According to r²SCAN+rVV10, the band of the Al-C stretch of CH3 bonded to Al (one mode per cell) at the reacting site before the step AlMe2* → AlMe* + Me* (earlier: AlMe3 monomer dissociates at its bond to Me) on bare Ru(0001) (1.0 nm² cell) (remark: such values missed their lab check in r2SCAN+rVV10; one Me had left the Al atom beforehand, which the equation doesn't show; other bonds also changed, which the equation doesn't show) has a harmonic wavenumber of 659 cm-1 and a harmonic wavenumber with D in place of H of 615 cm-1.
At the HSE06 level, ZrO2 with the monoclinic P21/c structure, Ho acceptors on 18.8% of the cation sublattice, O-site vacancies (4.69%) providing charge compensation (stress-free, one quasi-random Zr26Ho6O61 cell) (remark: not checked against measurements; 4f levels left out) shows a calculated band gap (counting any defect levels) of 5.21 eV.
At the HSE06 level, V_O with 2 added H near the m-HfO2(001)/a-SiO2 interface (0.2 Å into the monoclinic HfO2 from interface 1) (remark: one site in one model; the passivant doesn't stay bonded at the defect; the defect moves or rebonds away from this site; a nearby site is lower; a lower state of another sort isn't counted; includes a wider rearrangement of the stack; this method missed its lab check) shows a transition level above valence band of monoclinic HfO2 (+4/+2) of 3.29 eV.
At the HSE06 level, N on O's site next to N on O's site in hexagonal La2O3 (space group P-3m1) (charge -1, spin 1/2, on the O site with 6 La at a mean 2.73 Å and the O site with 4 La at a mean 2.39 Å, about Cs symmetry, nucleus: La with 6 O at 2.37 to 2.80 Å and 1 N at 2.74 Å, 2.74 Å from the atom with the most spin) (remark: this charge is never the stable one; the isotropic part lacks core polarization) shows an isotropic ¹³⁹La hyperfine coupling a of -20.5 MHz and an axial ¹³⁹La hyperfine coupling b (A∥ = a + 2b) of -1.91 MHz.
At the transition-state theory with Eckart tunneling on PW6B95-D3(BJ)//ωB97X-D3(BJ) level, the gas-phase abstraction Sc(Me-amd)3 + CH3 → Sc(CH3NC(CH3)NCH2)(Me-amd)2 + CH4 (Me-amd: N,N'-dimethylacetamidinate) (remark: not checked against measurements) shows a log10 of the rate constant in cm³ molecule⁻¹ s⁻¹ (100 °C, high-pressure limit) of -15.0, a log10 of the rate constant in cm³ molecule⁻¹ s⁻¹ (200 °C, high-pressure limit) of -14.6, a log10 of the rate constant in cm³ molecule⁻¹ s⁻¹ (300 °C, high-pressure limit) of -14.3 and a log10 of the rate constant in cm³ molecule⁻¹ s⁻¹ (400 °C, high-pressure limit) of -14.1.
At the GGA-PBEsol level, V on Au's site at the 1/2⟨110⟩ 60° dislocation in Au (space group Fm-3m, #225) (Burgers vector 1/2⟨110⟩, line along ⟨110⟩, glide plane (111), one defect per 8.7 Å of line) shows a distance from V to its nearest atom (in the bulk) of 2.84 Å, a Löwdin charge of V (in the bulk) of 0.22 e and a Hirshfeld moment of V (in the bulk) of 2.19 μB.
At the PBEsol (partly with r²SCAN force constants) + T-matrix and Boltzmann transport level, interstitial C in zinc-blende GaAs (space group F-43m) (neutral, 2 unpaired electrons, 1e20 defects/cm³) (remark: the same calculation in r2SCAN missed its lab check; leaves out scattering by the defect's spin or reorientation; from a small supercell, whose images affect the defect strongly) shows a mean phonon-defect scattering rate (0.5 THz) of 0.070 ns⁻¹, a mean phonon-defect scattering rate (1 THz) of 1.9 ns⁻¹, a mean phonon-defect scattering rate (1.5 THz) of 69 ns⁻¹, a mean phonon-defect scattering rate (2 THz) of 53 ns⁻¹, a mean phonon-defect scattering rate (3 THz) of 53 ns⁻¹ and a mean phonon-defect scattering rate (4 THz) of 6.3 ns⁻¹.
At the HSE06 ΔSCF on r²SCAN+rVV10 geometries level, a C atom (in a molecule with no bond to the surface; bonded to 3 H and C) of intact adsorbed Si(nPr)(OMe)3 on (101)-oriented α-cristobalite SiO2 with a single-silanol surface concentration of 4.9 × 10¹⁴ cm⁻² (coverage 0.61 per nm²) (remark: its lab check passed, but had no case like this) shows a core-level C 1s binding energy (from the vacuum level of the adsorbate-free surface, calibrated to one measured line) of 291.08 eV.
At the PBE0-D3(BJ) on r²SCAN+rVV10 geometries level, the reaction Zn-O + CH3OH → Zn-OCH3 + H-O of one molecule with one Zn-O bond in InGaZnO4 with an amorphous structure (at one 1.99 Å bond picked as typical, with the attacked Zn bonded to 5 O, and the leaving O to 3 Zn and 1 Ga at angles of 101°, 105° and 132° to the bond) (remark: the same calculation in r2SCAN+rVV10 missed its lab check on reaction energies; a learned potential made the glass; other bonds change too; the search is unsure in glasses with a metal) shows a reaction energy (from the free gas and the empty glass, negative if favourable) of 2.79 eV.
At the RPBE//rev-vdW-DF2 level, the reaction MoCp(CO)2(NO)* + O* → Mo(cyclo[CCHCHCHCH])(CO)2(NO)* + OH* on Mo(110) precovered with 11.4 O per nm² (1.75 nm² cell) (remark: the layer has a lower arrangement that the search missed; the layer rearranges into a higher form than its reference, and a lower one may exist; the clean surface's cell may differ in width) shows an energy of the transition state less that on the clean surface, both relative to the gas of 3.86 eV.
According to r²SCAN, P on Ge's site next to interstitial F in zinc-blende SiGe (space group F-43m) (an ordered alloy, charge 0, C3v symmetry, local vibrational mode: the highest of 5, mainly a stretch of Si-F) has a harmonic wavenumber of 485 cm-1, a harmonic wavenumber (64-site cell, one k-point) of 493 cm-1 and a harmonic wavenumber (³⁰Si in place of ²⁸Si at a Si 1.76 Å from the defect's F) of 481 cm-1.
According to r²SCAN, an Re atom dissolved interstitially in amorphous Ni50Zr50 (relaxed from the largest voids, mean over sites) (remark: a learned potential made the glass) has a Bader charge of Re (at rest) of -1.39 e, a Bader volume of Re (at rest) of 23.0 Å³, a magnetic moment of Re (at rest) of 0 μB and a distance from Re to its nearest atom (at rest) of 2.48 Å.
According to HSE06//r²SCAN+rVV10, the removal of one surface atom as InCl3(g) on pristine InP(110) after adsorption of 8.2 HCl/nm² (1.47 nm² cell) (remark: not checked against measurements; a rebuilt layer, which a real surface needn't reach; an upper bound) has a removal energy (at the easiest site found, with any ligands taken from the surface) of 1.39 eV.
At the r²SCAN ΔSCF on r²SCAN+rVV10 geometries level, a Cl atom (bonded to Ir of the surface) of reacted GaCl3 (split into Cl2Ga (on Ir) and Cl (on Ir)) on Ir(111)-(2×2) with 0.25 ML of O in fcc sites (coverage 0.98 per nm²) (remark: its lab check passed, but had no case like this; other products may be lower) shows a core-level Cl 2p3/2 binding energy (from the Fermi level, calibrated to one measured line) of 196.82 eV.
At the r²SCAN on HSE06 geometries level, a Ru atom occupying a Zr lattice site (Ru_Zr) in monoclinic ZrO2 (charge -1, spin 1/2, about C1 symmetry, nucleus: Ru with 6 O at 1.99 to 2.23 Å, part of the defect and with the most spin) (remark: transition-metal guests' couplings missed their lab check; the orbital term is left out, and may be large) shows an isotropic ¹⁰¹Ru hyperfine coupling a of 88.8 MHz and an axial ¹⁰¹Ru hyperfine coupling b (A∥ = a + 2b) of 24.5 MHz.
According to LC-ωPBE + transition-state theory with a kT/h prefactor, a Si-centred dangling bond with mixed Si₂O back-bonding near SiO2 on Si-strained Si0.75Ge0.25(001) (0.7 Å into the Si0.75Ge0.25 from interface 2, total charge 0, reaction: Si• + H2O → Si-OH + H) (remark: one path at one site in one model; the bonds that change differ from those named; the released atom ends up bonded, not free; an end point may not be fully relaxed; only one step of a longer route, starting from an intermediate; not checked against measurements) has a log10 of the zero-point-corrected reverse rate per second (at 125 °C) of -1.4 and a log10 of the zero-point-corrected reverse rate per second (at 400 °C) of 4.7.
According to ωB97M-V//ωB97X-D3(BJ), the reactant complex of the gas-phase abstraction Mo(PhEt)2 + CH3 → Mo(cyclo[C(CH2CH2)CHCHCHCHCH])(PhEt) + CH4 (doublet; PhEt: ethylbenzene) (remark: not checked against measurements) has an enthalpy at 298 K relative to the separated reactants of -5.6 kJ/mol.
According to r²SCAN + one-dimensional multiphonon theory with HSE06 coupling, the vacancy–Ge complex (V_N–Ge_Ga) in α-GaN (net spin 1 μB at charge +1 and 0 μB at charge 0) (remark: other routes probably dominate; such values missed their lab check badly, and real capture can be far faster) has a direct multiphonon capture cross-section at 300 K (electron capture at charge +1) of 5.7e-15 cm² and a direct multiphonon capture cross-section at 300 K (hole capture at charge 0) of 2.2e-24 cm².
At the HSE06 ΔSCF on r²SCAN+rVV10 geometries level, an I atom (bonded to Si) of intact adsorbed SiH2I2 on F-terminated amorphous Al2O3 (7.2 F nm⁻²) (coverage 0.90 per nm²) (remark: its lab check passed, but had no case like this; one small patch, and a learned potential made the glass; the surface is metastable, as it has a lower form) shows a core-level I 3d5/2 binding energy (from the vacuum level of the adsorbate-free surface, calibrated to one measured line) of 626.74 eV.
At the r²SCAN level, an In atom (with a share of the trapped electrons; neighbours O at 2.11, 2.18 and 2.25 Å; nearest metal In at 2.89 Å; 4.06 Å from the defect) at interstitial H (charge -1; as a hydroxyl; nearest metals Zn at 2.4 Å, In at 2.5 Å, Zn at 2.7 Å, In at 2.9 Å and In at 3.0 Å) in amorphous In-Ga-Zn oxide (In:Ga:Zn = 2:1:2) (remark: not checked against measurements; a learned potential made the glass; it may ionize in a larger cell; metals trap two of the electrons, and in HSE06 such forms are almost never as stable as charge +1; without the cell's charged background, about 0.2 eV higher per unit of positive charge; with the core hole its sign may differ) shows an initial-state In 1s binding-energy shift (relative to its element's mean in the defect-free film) of 0.07 eV and an initial-state In 1s binding-energy shift (relative to the same atom without the defect) of -0.24 eV.
At the r²SCAN level, TaN (space group P-62m) (ε-phase structure, in shear on (01-10) along [2-1-10], other stresses relaxed) shows a strain energy (at 1.4% shear strain) of 1.2 meV/atom, a strain energy (at 3.5% shear strain) of 7.5 meV/atom, a strain energy (at 7% shear strain) of 29.7 meV/atom, a strain energy (at 10.5% shear strain) of 66.4 meV/atom, a strain energy (at 14% shear strain) of 116.5 meV/atom and a strain energy (at 17.5% shear strain) of 179.1 meV/atom.
At the optB88-vdW//rev-vdW-DF2 level, *CH2NH2 decomposition to *CH2 + *NH2 over the Ni/Si-terminated (010) facet of NiSi (lattice constants b < a < c) (remark: the same calculation in rev-vdW-DF2 missed its lab check) shows an activation barrier from the adsorbed reactant of 1.16 eV.
At the LAK on r²SCAN geometries level, an O atom (bonded to 4 In; 3.27 Å from the defect) at interstitial H (charge -1; as a hydroxyl; nearest metals In at 2.6 Å, In at 2.7 Å, In at 2.7 Å, In at 2.9 Å and In at 2.9 Å) in glassy In2O3 (remark: such values missed their lab check; a learned potential made the glass; metals trap two of the electrons, and in HSE06 such forms are almost never as stable as charge +1; includes a lasting rearrangement of the glass) shows a quadrupole coupling C_Q of ¹⁷O of -3.51 MHz.
According to rev-vdW-DF2//r²SCAN+rVV10, the etch step CF3I(g) → CF3 (on 1 O and 1 Ti) + I (on 1 Ti), with the surface's Ti-O parted (CF3I breaking its C-I bond) on clean anatase TiO2(001) (1.28 nm² cell) (remark: not checked against measurements; the surface is metastable, as it has a lower form) has an activation barrier (from the adsorbed state) of 1.76 eV, a transition-state energy (relative to the separated reactants) of 1.00 eV and a reverse barrier of 3.21 eV.
At the r²SCAN on r²SCAN+rVV10 geometries level, a C atom (bonded to 3 H and Ga; C-Ga 1.98 Å) of intact adsorbed GaMe3 on (NH2 + H)/AlN(10-10) (one Al-NH2 bond per top Al, one N-H bond per top N) (coverage 1.08 per nm²) shows a Bader charge of C (ground state) of -0.42 e, a Bader charge of C (with the core hole, counting its charge) of -1.21 e and an adsorbate's gain of Bader electrons with the core hole (which overstates the charge transfer) of 0.10.
At the harmonic transition-state theory on RPBE//rev-vdW-DF2 level, the AlH–H bond-breaking step AlH2* → AlH* + H* on Al-terminated D023-ZrAl3(110) shows a log10 of the forward rate constant in s⁻¹ (200 °C) of 11.0, a log10 of the forward rate constant in s⁻¹ (300 °C) of 11.5, a log10 of the forward rate constant in s⁻¹ (400 °C) of 11.8 and a log10 of the backward rate constant in s⁻¹ (300 °C, per site at unit coverages) of 11.2.
At the r²SCAN level, an O atom (bonded to 4 In; 2.83 Å from the defect) at an O vacancy (charge +2; the missing O was bonded to 2 In, 1 Ga and 1 Zn; nearest metals In at 2.3 Å, In at 2.6 Å, Zn at 2.7 Å, Ga at 2.7 Å and In at 3.4 Å) in amorphous oxide with a metal composition of In:Ga:Zn = 2:3:1 (remark: such values missed their lab check; a learned potential made the glass) shows a quadrupole coupling C_Q of ¹⁷O of -1.90 MHz and a field-gradient asymmetry η of 0.38.
At the PBEsol + harmonic transition-state theory on rescaled r²SCAN geometries and vibrations level, H interstitial migration in Ta (space group P4_2/mnm, #136) (no tunneling, in the fastest direction, nearly isotropic, under 1 bar of H2, as if the solution stayed dilute and no compound formed) (remark: the same calculation in r2SCAN missed its lab check on activation energies; beyond the dilute limit, so only a formal value) shows a log10 of the permeability in atoms/(m s) (100 °C) of 21.3, a log10 of the permeability in atoms/(m s) (400 °C) of 20.2 and a log10 of the permeability in atoms/(m s) (800 °C) of 19.6.
According to rev-vdW-DF2, the dissociation of adsorbed SiHBr2 into adsorbed SiHBr and Br on W(110) (remark: not checked against measurements) has a reaction energy (each species adsorbed separately) of -1.10 eV.
At the HISS level, near-interface C_O plus H in an a-SiO2/a-InGaZnO4 stack (4.0 Å into the amorphous InGaZnO4 from interface 1) (remark: one site in one model; includes a wider rearrangement of the stack; an unsure charge correction; the passivant doesn't stay bonded at the defect; its depth differs with its charge; not checked against measurements) shows a binding energy (positive if bound) relative to a free H atom (charge +6 before and after) of 1.19 eV, a binding energy (positive if bound) relative to a free H atom (charge +5 before and after) of 5.62 eV and a binding energy (positive if bound) relative to a free H atom (Fermi level at the CBM of amorphous InGaZnO4) of 2.82 eV.
At the RPBE ΔSCF on r²SCAN+rVV10 geometries level, a C atom (in C5MoO5; bonded to O and Mo, and to Pt of the surface; one of 3 alike) of reacted Mo(CO)6 (split into C5MoO5 (on Pt) and CO (on Pt)) on clean Pt(111) surface (coverage 0.94 per nm²) (remark: its lab check passed, but had no case like this; other products may be lower) shows a core-level C 1s binding energy (from the Fermi level, calibrated to one measured line) of 285.20 eV.
According to PBEsol ΔSCF on r²SCAN+rVV10 geometries, a C atom (in C2H6N; bonded to 3 H and N; one of 2 alike) of the adsorbed product of the step SiH(NMe2)3 → SiH(NMe2)2* + NMe2* on clean (100)-oriented TiN surface (coverage 0.86 per nm²) (remark: its lab check passed, but had no case like this; the program warned about the relaxation's electronic state; the product may have lower forms; the hole is probably overscreened in this small cell) has a core-level C 1s binding energy (from the Fermi level, calibrated to one measured line) of 285.88 eV.